crystal & case & theory & remark & segregation energy from the film's middle (negative if favorable) [eV per Ca] \\
\hline
free-standing (101) slab of tetragonal (P42/nmc) ZrO$_{2}$ with 6 cation layers & orientation given for a 3.6 × 3.6 × 5.2 Å bulk cell, uncapped, calcium doping in the outermost cation plane, 1 Ca in place of Zr with 1 oxygen vacancy per 45 Å² cell & PBEsol on r²SCAN+rVV10 geometries & the same calculation in r2SCAN+rVV10 missed its lab check; the doped film is only metastable with the dopants in the middle; includes a rearrangement of a face with the dopants in the middle & -1.399 \\